Computed values

Task: estimate the PET-OMat-S (machine-learned potential) result for Fe3Al2Pb (space group P-3m1).
Answer: stiffness matrix element C44 67.84 GPa, polycrystalline Poisson's ratio ν (Hill average) 0.306, v_L (polycrystal) 4.992 km s⁻¹, transverse sound velocity v_t of the polycrystalline aggregate 2.639 km s⁻¹ and Debye temperature from elastic constants 368.2 K

Q: What does MACE-MPA-0 (machine-learned potential) give for Cd₂Zn₅Te₇ (space group R3m)?
A: The incompressibility is 42 GPa.

Task: estimate the r2SCAN result for Nb2Mn (space group I4/mcm).
Answer: average DOS within approximately ±0.4 eV of the Fermi level 1.040 states/eV per atom, near-E_F spin polarization -8.33 % and maximum local spin moment 2.258 μ_B

Task: estimate the HISS+SOC result for Co₂WSi₃ (space group P4̄m2).
Answer: cell volume per atom 13 Å³/atom